{"formula": "the gas-phase dissociative ionization e⁻ + MnCl(CO)5 → MnCl(CO)4⁺ + CO + 2 e⁻", "xc": "PBE0-D3(BJ)//ωB97X-D3(BJ)", "remark": "not checked against measurements", "0 K thermochemical threshold energy [eV]": 9.04}
{"formula": "gas-phase dissociative ionization e⁻ + dmae → (CH3)2NCH2CH2⁺ (rearranged) + O + 2 e⁻", "case": "parent molecule: 2-dimethylaminoethoxyl radical", "xc": "ωB97M-V//ωB97X-D3(BJ)", "remark": "not checked against measurements", "0 K thermochemical threshold energy [eV]": 8.71}
{"formula": "the gas-phase dissociative electron attachment e⁻ + SiMe(OSiH3) → SiMe + SiH3O⁻", "xc": "B2GP-PLYP-D3(BJ)//ωB97X-D3(BJ)", "remark": "not checked against measurements", "0 K thermochemical threshold energy [eV]": 2.23}
{"formula": "gas-phase ion-pair formation e⁻ + HfMeF2 → HfF2⁺ + CH3⁻ + e⁻", "xc": "ωB97M-V//ωB97X-D3(BJ)", "remark": "not checked against measurements", "0 K thermochemical threshold energy [eV]": 10.67}